crystal, space group, case, method, remark, result
reaction of [Zr(OH)4(H2O)2] with C2H4O2 in water to give [Zr(C2H3O2)(OH)3(H2O)2] and H2O, -, "ligand, in any protonation state: acetate", ωB97M-V/SMD//B3LYP-D4 with 12 explicit outer waters, "not checked against measurements, and ωB97M-V/SMD's mean absolute error on binding constants is 1.8 log units", log_10 K (25 °C) 4.7; standard Gibbs free energy of reaction at 25 °C -26.8 kJ/mol
amorphous In-Ga-Zn oxide (In:Ga:Zn = 5:1:6), -, "In atom (bonded to 5 O; 2.57 Å from the defect) at an O vacancy holding two H (charge +2; as one H on metal and a hydroxyl; the missing O was bonded to 3 In; nearest metals In at 2.0 Å, In at 2.3 Å, In at 2.6 Å, In at 2.9 Å and In at 3.3 Å)", r2SCAN, "such values missed their lab check, which had only other elements; a learned potential made the glass", quadrupole coupling constant C_Q of ¹¹⁵In -199 MHz; EFG tensor asymmetry 0.59
the gas-phase reaction [Sr(OH)2]2 → 2 Sr(OH)2, -, -, ωB97M-V//PBE0-D3(BJ) in PySCF, not checked against measurements, dissociation enthalpy at 298 K 251.6 kJ/mol
"GaN:O (P63mc, [O] = 2.7×10²¹ cm⁻³, 6.25% of N sites)", -, "regularly spaced neutral dopants, constrained to the pristine r2SCAN cell, no SO coupling", LAK on r²SCAN geometries, not checked against measurements, number of delocalised electrons contributed per dopant 1
one Cu atom on free-standing graphene with a 21.8° tilt boundary of pentagons and heptagons, -, -, rev-vdW-DF2 on r²SCAN+rVV10 geometries, not checked against measurements, "permeation barrier across the sheet, referenced to the landing site 5.19 eV"
gaseous WHCl5, -, name: pentachlorohydridotungsten, binary-encounter-Bethe (BEB) theory on Hartree-Fock orbitals with an ωB97M-V threshold, not checked against measurements; Hartree-Fock's electronic state may differ from DFT's, electron collisional ionisation rate coefficient in a Maxwellian plasma with kT_e = 2 eV 2.5e-16 m³/s; electron collisional ionisation rate coefficient in a Maxwellian plasma with kT_e = 3 eV 2.7e-15 m³/s; electron collisional ionisation rate coefficient in a Maxwellian plasma with kT_e = 5 eV 2.1e-14 m³/s; electron collisional ionisation rate coefficient in a Maxwellian plasma with kT_e = 10 eV 1.2e-13 m³/s
bare W(110), -, "surface W atom (bonded to H and 10 W, and to C of the adsorbate; level with the adsorbate-free surface's top heavy atom; one of 3 alike) beside reacted AlEt3 (split into C2H5Al (on W) and 2 × C2H5 (on W)), coverage 0.88 per nm²", r²SCAN+rVV10, other products may be lower, d_W-H 2.05 Å; smallest bonded W–W distance 2.68 Å; maximum W–W bond length 3.19 Å; W(surface)-C(adsorbate) bond distance 2.36 Å
PtAl, P213, "free-standing 1.03 nm thick (110) film, 18 atomic layers, both faces Al-terminated and cut 0.65 Å above the next Al/Pt layer", r2SCAN, not checked against measurements, excess energy with respect to bulk at 0 K 0.332 eV per atom; excess energy per unit nominal surface area at 0 K 1.90 J m-2